DFT results

Within r2SCAN+U, mangangordonite (MnAl₂(PO₄)₂(OH)₂·8H₂O) is found to have an electron density of states mass of 0.32 m_e, an effective density of conduction states at 300 K of 4.6e+18 per cm³, a distance to the next conduction band of its spin of 1.68 eV, a distance to the conduction bottom of the other spin of 0.11 eV, a hole density of states mass of 15 m_e and an effective density of valence states at 300 K of 1.4e+21 per cm³.
GdO₂H₂I [P2₁/m] was studied in r2SCAN+rVV10, where its electron density of states mass equals 43 m_e, its effective density of conduction states at 300 K equals 7.1e+21 per cm³, its distance to the next conduction band of its spin equals 0.00 eV, its hole mass equals 0.86 m_e, its hole mass within layers equals 0.60 m_e and its hole density of states mass equals 1.4 m_e.